Calculated properties

Calculations on monoclinic ordered Mg0.75Hg0.25As4 in C2 (temperature: 300, bands: hse06, carriers: holes, doping: 19) with strained cells' stresses (r²SCAN) yield a longitudinal modulus used as AMSET input of 72 GPa.
Calculations on cubic Fe4Ni6Pt3 in I-43m with r²SCAN yield a mass density of 11.92 g/cc, a decomposition energy (negative if stable) of 163 meV per atom, a cohesive energy E_c of 4.97 eV/atom and an electronic density of states at the Fermi level N(E_F) of 0.84 per eV per atom.
Calculations on the (10-11) face of hexagonal Re2Os in P63/mmc with r²SCAN+rVV10 yield a WF of 5.01 eV.
With r²SCAN+D4, we obtain for L-antimony(III) oxide fluoride a mass density of 5.30 g/cc.